Computed values

phenol adsorbed on hydroxylated monoclinic ZrO2(-111), with 4.5 bridging OH per nm², coverage 0.75 per nm², reacted: split into C6H5O (on Zr) and H (on O), 1 O-H bond opened by rev-vdW-DF2//r²SCAN+rVV10 (remark: not checked against measurements; other products may be lower) -> energy change on reactive adsorption of the gas-phase molecule (negative if exothermic) -1.65 eV
SOCl2 on θ = 0.25 ML O (hcp hollows, 2×2) on Ru(0001), coverage 0.99 per nm², reacted: split into SO (on Ru) and 2 × Cl (on Ru), 2 S-Cl bonds opened by rev-vdW-DF2 (remark: not checked against measurements; other products may be lower) -> energy change on reactive adsorption of the gas-phase molecule (negative if exothermic) -4.97 eV
SiMe3(NHSiMe3) adsorbed on bare Co(0001), coverage 0.68 per nm², reacted: split into Si2C5H16N (on Co) and CH3 (on Co), 1 Si-C bond opened by r²SCAN+rVV10 (remark: this method missed its lab check; other products may be lower) -> energy change on reactive adsorption of the gas-phase molecule (negative if exothermic) -1.79 eV
WCl6/TiN(100), clean surface, coverage 0.86 per nm², reacted: split into WCl4 (on N and Ti) and 2 × Cl (on Ti), 2 W-Cl bonds opened by vdW-DF2 (remark: the same calculation in r2SCAN+rVV10 missed its lab check; other products may be lower) -> energy change on reactive adsorption of the gas-phase molecule (negative if exothermic) -5.72 eV
F2 at the OH-terminated 4H-SiC(0001) surface, one OH per topmost Si, coverage 1.02 per nm², reacted: split into F (on Si) and HF (with H from the surface, unbound), 1 F-F bond opened by RPBE-D3//r²SCAN+rVV10 (remark: not checked against measurements; an idealized termination; other products may be lower) -> energy change on reactive adsorption of the gas-phase molecule (negative if exothermic) -3.34 eV
AlMe2Cl adsorbed on bare wurtzite ZnO(10-10), coverage 0.75 per nm², reacted: split into AlCH3Cl (on O and Zn) and CH3 (on Zn), 1 Al-C bond opened by HSE06-D3//r²SCAN+rVV10 (remark: not checked against measurements; counts from the monomer, though the vapour can be largely dimers; other products may be lower) -> energy change on reactive adsorption of the gas-phase molecule (negative if exothermic) -3.25 eV
B2H6 on unpassivated, bare Ta(110), coverage 0.81 per nm², reacted: split into 2 × BH2 (on Ta) and 2 × H (on Ta), 4 B-H bonds opened by r²SCAN+rVV10 (remark: this method missed its lab check) -> energy change on reactive adsorption of the gas-phase molecule (negative if exothermic) -5.26 eV
α-cristobalite SiO2(101) with 4.9 Si-CH3 per nm² and adsorbed NF3, coverage 0.61 per nm², reacted: split into CH3NF2 (with CH3 from the surface, unbound) and F (on Si), 1 F-N bond opened by r²SCAN+rVV10 (remark: not checked against measurements; other products may be lower) -> energy change on reactive adsorption of the gas-phase molecule (negative if exothermic) -3.46 eV
MeSO3H adsorbed on Si(100)-(2×1), with one OH and one H on each dimer, and every OH on the same side of the row, coverage 0.85 per nm², reacted: split into CH4SO2 (unbound) and O (on Si), 1 S-O bond opened by HSE06-D3//r²SCAN+rVV10 (remark: not checked against measurements; other products may be lower) -> energy change on reactive adsorption of the gas-phase molecule (negative if exothermic) -2.38 eV
CF2 adsorbed on Si0.5Ge0.5(100)-(2×1), with one H on each dimer atom, coverage 0.82 per nm², reacted: its C on 1 Ge and 1 Si, inserted into a surface bond, and in the surface 1 Ge-Si bond opened by ωB97M-V//r²SCAN+rVV10 (remark: not checked against measurements; one random arrangement of the alloy; other products may be lower) -> energy change on reactive adsorption of the gas-phase molecule (negative if exothermic) -2.19 eV
HfBr4/RuO2(110), clean surface, coverage 0.85 per nm², reacted: split into HfBr3 (on O and Ru) and Br (on Ru), 1 Br-Hf bond opened by r²SCAN+rVV10 (remark: this method missed its lab check; the slab's magnetism is unchecked; the slab's magnetism is probably much exaggerated; other products may be lower) -> energy change on reactive adsorption of the gas-phase molecule (negative if exothermic) -4.67 eV
SF6/GaN(10-10), clean surface, coverage 1.01 per nm², reacted: split into SF3 (on N), F (on N) and 2 × F (on Ga), 3 S-F bonds opened by RPBE-D3//r²SCAN+rVV10 (remark: not checked against measurements; other products may be lower) -> energy change on reactive adsorption of the gas-phase molecule (negative if exothermic) -2.70 eV
HCl on am-HfO2 with a surface OH concentration of 6.7×10¹⁴ cm⁻², coverage 0.84 per nm², reacted: split into Cl (on Hf) and H (on O), 1 Cl-H bond opened by ωB97M-V//r²SCAN+rVV10 (remark: not checked against measurements; one small patch, and a learned potential made the glass; other products may be lower) -> energy change on reactive adsorption of the gas-phase molecule (negative if exothermic) -1.58 eV
InMe3 adsorbed on amorphous Al2O3 with 7.2 F per nm², coverage 0.90 per nm², reacted: split into InC2H6 (on F) and CH3 (on Al), 1 In-C bond opened by RPBE-D3//r²SCAN+rVV10 (remark: not checked against measurements; one small patch, and a learned potential made the glass; the surface is metastable, as it has a lower form; other products may be lower) -> energy change on reactive adsorption of the gas-phase molecule (negative if exothermic) -1.59 eV
O2/NiAl(110), clean surface, coverage 1.08 per nm², reacted: split into 2 × O (on Al and Ni), 1 O-O bond opened by r²SCAN+rVV10 (remark: this method missed its lab check) -> energy change on reactive adsorption of the gas-phase molecule (negative if exothermic) -6.64 eV
Sn(NMe2)4 adsorbed on bare Cu(111), coverage 0.67 per nm², reacted: split into SnC6H18N3 (on Cu) and C2H6N (on Cu), 1 Sn-N bond opened by rev-vdW-DF2 (remark: the same calculation in r2SCAN+rVV10 missed its lab check; other products may be lower) -> energy change on reactive adsorption of the gas-phase molecule (negative if exothermic) -2.55 eV